Calculations on a neutral Al vacancy (site 4 of 4) in Al4AsSb3 (Cm) (32-atom cell, from the pure elements) with revTPSS (remark: doubtful: it includes the strain energy of another functional's geometry) yield a defect formation energy of 2.38 eV.
With SevenNet-0 (machine-learned potential), we obtain for P_In× (next to 6 P) in rhombohedral In4P3As (R-3m) (32-atom cell, from the pure elements) a defect formation energy of 0.44 eV.
With PBE+rVV10L, we obtain for Va_Sc× in rhombohedral InScN2 (R-3m) (28-atom cell, from the pure elements) (remark: doubtful: it includes the strain energy of another functional's geometry) a defect formation energy of 8.76 eV.
Calculations on Va_Al× in rhombohedral AlGaAsSb (R3m) (28-atom cell, from the pure elements) with PET-OMat-S (machine-learned potential) yield a defect formation energy of 2.19 eV.
With r2SCAN, we obtain for Va_Cu× (site 3 of 3) in trigonal Cu3CdO4 (P3m1) (32-atom cell, from the pure elements) (remark: doubtful) a defect formation energy of 1.66 eV.
Calculations on Va_O× (site 3 of 4) in monoclinic ZnBa2O3 (C2/c) (24-atom cell, from the pure elements) with MACE-MPA-0 (machine-learned potential) yield a defect formation energy of 4.30 eV.
With r²SCAN+rVV10, we obtain for H_i× in rhombohedral CrCuS2 (R3m) (28-atom cell, from the pure elements) a defect formation energy of 0.99 eV.
With PET-OMat-S (machine-learned potential), we obtain for C_i× in rock salt TaC (Fm-3m) (32-atom cell, C-rich) a defect formation energy of 5.50 eV.
Calculations on Va_P× (site 2 of 4) in trigonal AlGa3P4 (P3m1) (32-atom cell, from the pure elements) with PBE+D3(BJ) (remark: doubtful: it includes the strain energy of another functional's geometry) yield a defect formation energy of 3.37 eV.
With optB88-vdW, we obtain for Va_O× in tetragonal GeO (P4/nmm) (32-atom cell, Ge-rich) (remark: doubtful: the cell's symmetry or starting geometry may have kept it from a lower structure) a defect formation energy of 1.64 eV.
Calculations on Va_As× (site 1 of 6) in trigonal AlIn2As3 (P3m1) (48-atom cell, from the pure elements) with PBE yield a defect formation energy of 3.17 eV.
Calculations on a neutral Ir-on-Ni antisite (site 2 of 3) in Ni3IrSi4 (Pm) (32-atom cell, from the pure elements) with PBEsol yield a defect formation energy of -0.29 eV.